amorphous InGaZnO_x (In/Ga/Zn molar ratio 5/1/6), O atom (bonded to 1 In, 1 Ga and 2 Zn; 2.82 Å from the defect) at an O vacancy with one H 2.0 Å away (charge -1; as H on metal; the missing O was bonded to 1 In, 1 Ga and 1 Zn; the metals nearest to the vacant site are Zn at 1.6 Å, Ga at 1.7 Å, In at 2.3 Å, Zn at 3.4 Å and In at 3.4 Å) by r²SCAN (remark: not checked against measurements; a learned potential made the glass; it may ionize in a larger cell; metals trap two of the electrons, and in HSE06 such forms are almost never as stable as charge +1; without the cell's charged background, about 0.2 eV higher per unit of positive charge; with the core hole its sign may differ) -> initial-state O 1s binding-energy shift (relative to its element's mean in the defect-free film) 0.10 eV, initial-state O 1s binding-energy shift (relative to the same atom without the defect) -0.13 eV
amorphous indium-zinc oxide (1:2 In:Zn), O atom (bonded to 1 In and 3 Zn; 3.24 Å from the defect) at an O vacancy holding one H (charge +1; as H on metal; the missing O was bonded to 4 Zn; nearest metals Zn at 1.9 Å, Zn at 1.9 Å, Zn at 2.4 Å, Zn at 3.1 Å and Zn at 3.2 Å) by r²SCAN (remark: not checked against measurements; a learned potential made the glass; without the cell's charged background, about 0.2 eV higher per unit of positive charge; with the core hole its sign may differ) -> initial-state O 1s binding-energy shift (relative to its element's mean in the defect-free film) -0.22 eV, initial-state O 1s binding-energy shift (relative to the same atom without the defect) 0.10 eV
amorphous In-Ga-Zn oxide (In:Ga:Zn = 1:4:1), O atom (bonded to 3 Ga; 1.92 Å from the defect) at an O vacancy holding two H (charge +2; as one H on metal and a hydroxyl; the missing O was bonded to 1 In, 1 Ga and 1 Zn; nearest metals Ga at 2.0 Å, In at 2.2 Å, Zn at 2.2 Å, Ga at 3.2 Å and Ga at 3.8 Å) by r²SCAN (remark: not checked against measurements; a learned potential made the glass; without the cell's charged background, about 0.2 eV higher per unit of positive charge; with the core hole its sign may differ) -> initial-state O 1s binding-energy shift (relative to its element's mean in the defect-free film) 0.02 eV, initial-state O 1s binding-energy shift (relative to the same atom without the defect) 0.32 eV
amorphous indium-gallium oxide (3:1 In:Ga), O atom (bonded to 2 In and 1 Ga; 3.12 Å from the defect) at an O vacancy with one H 2.6 Å away (charge -1; as H on metal; the missing O was bonded to 3 In; the metals nearest to the vacant site are In at 1.6 Å, In at 2.2 Å, In at 2.5 Å, In at 2.8 Å and Ga at 3.0 Å) by r²SCAN (remark: not checked against measurements; a learned potential made the glass; it may ionize in a larger cell; metals trap two of the electrons, and in HSE06 such forms are almost never as stable as charge +1; without the cell's charged background, about 0.2 eV higher per unit of positive charge; with the core hole its sign may differ) -> initial-state O 1s binding-energy shift (relative to its element's mean in the defect-free film) 0.21 eV, initial-state O 1s binding-energy shift (relative to the same atom without the defect) 0.22 eV
amorphous InGaZnO_x (In/Ga/Zn molar ratio 1/2/1), O atom (bonded to 1 In, 1 Ga and 1 Zn; 2.73 Å from the defect) at interstitial H (charge -1; as H on metal; nearest metals Zn at 1.7 Å, Ga at 1.9 Å, Zn at 2.4 Å, Ga at 2.5 Å and In at 3.4 Å) by r²SCAN (remark: not checked against measurements; a learned potential made the glass; usually not the lowest form at this charge; without the cell's charged background, about 0.2 eV higher per unit of positive charge; with the core hole its sign may differ) -> initial-state O 1s binding-energy shift (relative to its element's mean in the defect-free film) -0.24 eV, initial-state O 1s binding-energy shift (relative to the same atom without the defect) -0.08 eV
amorphous In-Ga oxide (In:Ga = 1:1), O atom (bonded to 1 In and 2 Ga; 2.90 Å from the defect) at an O vacancy with one H 3.7 Å away (charge -1; as H on metal; the missing O was bonded to 1 In and 2 Ga; the metals nearest to the vacant site are In at 1.5 Å, In at 2.0 Å, In at 2.4 Å, In at 3.3 Å and Ga at 3.3 Å) by r²SCAN (remark: not checked against measurements; a learned potential made the glass; it may ionize in a larger cell; metals trap two of the electrons, and in HSE06 such forms are almost never as stable as charge +1; without the cell's charged background, about 0.2 eV higher per unit of positive charge; with the core hole its sign may differ) -> initial-state O 1s binding-energy shift (relative to its element's mean in the defect-free film) 0.47 eV, initial-state O 1s binding-energy shift (relative to the same atom without the defect) 0.07 eV
amorphous indium-zinc oxide (1:5 In:Zn), O atom (bonded to 4 Zn; 2.59 Å from the defect) at an O vacancy holding two H (charge 0; as two H on metals; the missing O was bonded to 4 Zn; nearest metals Zn at 1.7 Å, Zn at 2.0 Å, Zn at 2.1 Å, Zn at 2.6 Å and In at 3.1 Å) by r²SCAN (remark: not checked against measurements; a learned potential made the glass; with the core hole its sign may differ) -> initial-state O 1s binding-energy shift (relative to its element's mean in the defect-free film) 0.38 eV, initial-state O 1s binding-energy shift (relative to the same atom without the defect) 0.05 eV
amorphous gallium-zinc oxide (1:2 Ga:Zn), O atom (bonded to 2 Ga and 1 Zn; 3.06 Å from the defect) at interstitial H (charge -1; as H on metal; nearest metals Zn at 1.6 Å, Zn at 1.7 Å, Zn at 2.9 Å, Zn at 3.1 Å and Ga at 3.2 Å) by r²SCAN (remark: not checked against measurements; a learned potential made the glass; usually not the lowest form at this charge; without the cell's charged background, about 0.2 eV higher per unit of positive charge; with the core hole its sign may differ) -> initial-state O 1s binding-energy shift (relative to its element's mean in the defect-free film) -0.21 eV, initial-state O 1s binding-energy shift (relative to the same atom without the defect) -0.07 eV
amorphous In-Ga-Zn oxide (In:Ga:Zn = 2:3:1), O atom (bonded to 1 In, 1 Ga and 2 Zn; 2.98 Å from the defect) at an O vacancy holding two H (charge 0; as two H on metals; the missing O was bonded to 1 In, 2 Ga and 1 Zn; nearest metals Ga at 2.0 Å, Ga at 2.2 Å, In at 2.3 Å, Zn at 2.8 Å and Ga at 3.4 Å) by r²SCAN (remark: not checked against measurements; a learned potential made the glass; with the core hole its sign may differ) -> initial-state O 1s binding-energy shift (relative to its element's mean in the defect-free film) 0.04 eV, initial-state O 1s binding-energy shift (relative to the same atom without the defect) 0.17 eV
amorphous InGaZnO_x (In/Ga/Zn molar ratio 3/2/1), O atom (bonded to 1 In, 1 Ga and 1 Zn; to 1 In, 1 Ga and 2 Zn without the defect; 3.69 Å from the defect) at an O vacancy holding two H (charge +2; as one H on metal and a hydroxyl; the missing O was bonded to 3 In and 1 Ga; nearest metals In at 2.1 Å, In at 2.2 Å, Ga at 2.4 Å, In at 2.4 Å and Ga at 3.7 Å) by r²SCAN (remark: not checked against measurements; a learned potential made the glass; without the cell's charged background, about 0.2 eV higher per unit of positive charge; with the core hole its sign may differ) -> initial-state O 1s binding-energy shift (relative to its element's mean in the defect-free film) -0.17 eV, initial-state O 1s binding-energy shift (relative to the same atom without the defect) -0.03 eV
amorphous indium-zinc oxide (2:1 In:Zn), O atom (bonded to 1 In and 3 Zn; 3.73 Å from the defect) at two interstitial H from a split H2 (charge 0; as one H on metal and a hydroxyl; the metals nearest to either H are Zn at 1.7 Å, In at 2.1 Å, In at 2.6 Å, In at 2.8 Å and In at 2.9 Å) by r²SCAN (remark: not checked against measurements; a learned potential made the glass; with the core hole its sign may differ) -> initial-state O 1s binding-energy shift (relative to its element's mean in the defect-free film) -0.16 eV, initial-state O 1s binding-energy shift (relative to the same atom without the defect) 0.08 eV
amorphous InGaZnO4 (cooled at 3 K/ps), O atom (bonded to 2 In and 2 Zn; 2.75 Å from the defect) at an O vacancy with one H 2.2 Å away (charge -1; as H on metal; the missing O was bonded to 1 In, 1 Ga and 2 Zn; the metals nearest to the vacant site are Ga at 1.7 Å, Zn at 1.8 Å, Zn at 2.3 Å, In at 2.4 Å and Zn at 2.9 Å) by r²SCAN (remark: not checked against measurements; a learned potential made the glass; metals trap two of the electrons, and in HSE06 such forms are almost never as stable as charge +1; without the cell's charged background, about 0.2 eV higher per unit of positive charge; with the core hole its sign may differ) -> initial-state O 1s binding-energy shift (relative to its element's mean in the defect-free film) -0.03 eV, initial-state O 1s binding-energy shift (relative to the same atom without the defect) -0.16 eV
amorphous indium-zinc oxide (5:1 In:Zn), O atom (bonded to 3 In and 1 Zn; to 4 In without the defect; 2.79 Å from the defect) at an O vacancy holding one H (charge -1; as H on metal; the missing O was bonded to 4 In; nearest metals In at 1.9 Å, In at 2.0 Å, In at 2.3 Å, In at 2.9 Å and Zn at 3.7 Å) by r²SCAN (remark: not checked against measurements; a learned potential made the glass; it may ionize in a larger cell; metals trap two of the electrons, and in HSE06 such forms are almost never as stable as charge +1; without the cell's charged background, about 0.2 eV higher per unit of positive charge; with the core hole its sign may differ) -> initial-state O 1s binding-energy shift (relative to its element's mean in the defect-free film) -0.38 eV, initial-state O 1s binding-energy shift (relative to the same atom without the defect) -0.01 eV
amorphous In-Ga oxide (In:Ga = 1:2), O atom (bonded to 3 Ga; 3.66 Å from the defect) (the lower in shift of 2 such) at interstitial H (charge -1; as a hydroxyl; nearest metals Ga at 2.4 Å, Ga at 2.4 Å, Ga at 2.5 Å, Ga at 2.7 Å and In at 2.9 Å) by r²SCAN (remark: not checked against measurements; a learned potential made the glass; metals trap two of the electrons, and in HSE06 such forms are almost never as stable as charge +1; includes a lasting rearrangement of the glass; without the cell's charged background, about 0.2 eV higher per unit of positive charge; with the core hole its sign may differ) -> initial-state O 1s binding-energy shift (relative to its element's mean in the defect-free film) 0.09 eV, initial-state O 1s binding-energy shift (relative to the same atom without the defect) -0.04 eV
amorphous gallium-zinc oxide (5:1 Ga:Zn), O atom (bonded to 2 Ga and 1 Zn; 3.28 Å from the defect) at an O vacancy holding one H (charge -1; as H on metal; the missing O was bonded to 3 Ga; nearest metals Ga at 1.8 Å, Ga at 1.8 Å, Ga at 1.9 Å, Zn at 3.6 Å and Ga at 3.6 Å) by r²SCAN (remark: not checked against measurements; a learned potential made the glass; metals trap two of the electrons; without the cell's charged background, about 0.2 eV higher per unit of positive charge; with the core hole its sign may differ) -> initial-state O 1s binding-energy shift (relative to its element's mean in the defect-free film) -0.49 eV, initial-state O 1s binding-energy shift (relative to the same atom without the defect) -0.11 eV
amorphous In-Zn oxide (In:Zn = 1:3), O atom (bonded to 2 In and 2 Zn; 3.69 Å from the defect) at an O vacancy holding one H (charge -1; as H on metal; the missing O was bonded to 1 In and 3 Zn; nearest metals In at 1.7 Å, Zn at 1.9 Å, Zn at 2.0 Å, Zn at 2.2 Å and Zn at 3.1 Å) by r²SCAN (remark: not checked against measurements; a learned potential made the glass; it may ionize in a larger cell; metals trap two of the electrons, and in HSE06 such forms are almost never as stable as charge +1; without the cell's charged background, about 0.2 eV higher per unit of positive charge; with the core hole its sign may differ) -> initial-state O 1s binding-energy shift (relative to its element's mean in the defect-free film) -0.27 eV, initial-state O 1s binding-energy shift (relative to the same atom without the defect) -0.33 eV
amorphous InGaZnO_x (In/Ga/Zn molar ratio 4/1/1), O atom (bonded to 2 In, 1 Ga and 1 Zn; 2.69 Å from the defect) at interstitial H (charge +1; as a hydroxyl; nearest metals In at 2.7 Å, Zn at 2.7 Å, Zn at 2.8 Å, In at 2.8 Å and In at 2.9 Å) by r²SCAN (remark: not checked against measurements; a learned potential made the glass; without the cell's charged background, about 0.2 eV higher per unit of positive charge; with the core hole its sign may differ) -> initial-state O 1s binding-energy shift (relative to its element's mean in the defect-free film) 0.41 eV, initial-state O 1s binding-energy shift (relative to the same atom without the defect) 0.09 eV
amorphous indium-gallium oxide (1:5 In:Ga), O atom (bonded to 3 Ga; 2.76 Å from the defect) at an O vacancy holding one H (charge -1; as H on metal; the missing O was bonded to 3 Ga; nearest metals Ga at 2.0 Å, Ga at 2.2 Å, Ga at 2.2 Å, Ga at 3.4 Å and In at 3.5 Å) by r²SCAN (remark: not checked against measurements; a learned potential made the glass; it may ionize in a larger cell; metals trap two of the electrons, and in HSE06 such forms are almost never as stable as charge +1; without the cell's charged background, about 0.2 eV higher per unit of positive charge; with the core hole its sign may differ) -> initial-state O 1s binding-energy shift (relative to its element's mean in the defect-free film) -0.72 eV, initial-state O 1s binding-energy shift (relative to the same atom without the defect) -0.17 eV
amorphous Ga-Zn oxide (Ga:Zn = 1:5), O atom (bonded to 1 Ga and 2 Zn; 3.77 Å from the defect) at interstitial H (charge -1; as a hydroxyl; nearest metals Zn at 2.2 Å, Zn at 2.4 Å, Zn at 2.4 Å, Zn at 2.4 Å and Zn at 2.8 Å) by r²SCAN (remark: not checked against measurements; a learned potential made the glass; it may ionize in a larger cell; metals trap two of the electrons, and in HSE06 such forms are almost never as stable as charge +1; includes a lasting rearrangement of the glass; without the cell's charged background, about 0.2 eV higher per unit of positive charge; with the core hole its sign may differ) -> initial-state O 1s binding-energy shift (relative to its element's mean in the defect-free film) -0.18 eV, initial-state O 1s binding-energy shift (relative to the same atom without the defect) 0.04 eV
amorphous InGaZnO_x (In/Ga/Zn molar ratio 2/1/2), O atom (bonded to 1 In and 3 Zn; 3.93 Å from the defect) at an O vacancy (charge +2; the missing O was bonded to 1 In, 1 Ga and 2 Zn; nearest metals Ga at 2.1 Å, Zn at 2.4 Å, In at 2.6 Å, Zn at 2.8 Å and In at 3.1 Å) by r²SCAN (remark: not checked against measurements; a learned potential made the glass; includes a lasting rearrangement of the glass; without the cell's charged background, about 0.2 eV higher per unit of positive charge; with the core hole its sign may differ) -> initial-state O 1s binding-energy shift (relative to its element's mean in the defect-free film) 0.30 eV, initial-state O 1s binding-energy shift (relative to the same atom without the defect) -0.01 eV
amorphous indium-zinc oxide (1:1 In:Zn), O atom (bonded to 2 In and 2 Zn; 2.97 Å from the defect) at interstitial H (charge -1; as H on metal; nearest metals Zn at 1.6 Å, Zn at 1.6 Å, In at 2.9 Å, In at 2.9 Å and In at 3.2 Å) by r²SCAN (remark: not checked against measurements; a learned potential made the glass; usually not the lowest form at this charge; includes a lasting rearrangement of the glass; without the cell's charged background, about 0.2 eV higher per unit of positive charge; with the core hole its sign may differ) -> initial-state O 1s binding-energy shift (relative to its element's mean in the defect-free film) 0.18 eV, initial-state O 1s binding-energy shift (relative to the same atom without the defect) -0.11 eV
amorphous gallium-zinc oxide (1:1 Ga:Zn), O atom (bonded to 1 Ga and 3 Zn; 2.82 Å from the defect) at an O vacancy holding two H (charge 0; as two H on metals; the missing O was bonded to 2 Ga and 1 Zn; nearest metals Ga at 1.8 Å, Zn at 2.0 Å, Zn at 3.0 Å, Zn at 3.1 Å and Ga at 3.2 Å) by r²SCAN (remark: not checked against measurements; a learned potential made the glass; includes a lasting rearrangement of the glass; with the core hole its sign may differ) -> initial-state O 1s binding-energy shift (relative to its element's mean in the defect-free film) 0.10 eV, initial-state O 1s binding-energy shift (relative to the same atom without the defect) 0.39 eV
amorphous indium-gallium oxide (2:1 In:Ga), O atom (bonded to 3 In; 3.87 Å from the defect) at an O vacancy (charge +2; the missing O was bonded to 1 In and 2 Ga; nearest metals Ga at 2.6 Å, In at 2.7 Å, In at 2.9 Å, Ga at 2.9 Å and Ga at 3.5 Å) by r²SCAN (remark: not checked against measurements; a learned potential made the glass; includes a lasting rearrangement of the glass; without the cell's charged background, about 0.2 eV higher per unit of positive charge; with the core hole its sign may differ) -> initial-state O 1s binding-energy shift (relative to its element's mean in the defect-free film) 0.10 eV, initial-state O 1s binding-energy shift (relative to the same atom without the defect) -0.08 eV
amorphous gallium-zinc oxide (2:1 Ga:Zn), O atom (bonded to 3 Ga; 2.35 Å from the defect) at interstitial H (charge -1; as a hydroxyl; nearest metals Ga at 2.5 Å, Ga at 2.5 Å, Ga at 2.6 Å, Ga at 3.0 Å and Ga at 3.1 Å) by r²SCAN (remark: not checked against measurements; a learned potential made the glass; metals trap two of the electrons; includes a lasting rearrangement of the glass; without the cell's charged background, about 0.2 eV higher per unit of positive charge; with the core hole its sign may differ) -> initial-state O 1s binding-energy shift (relative to its element's mean in the defect-free film) 0.18 eV, initial-state O 1s binding-energy shift (relative to the same atom without the defect) -0.44 eV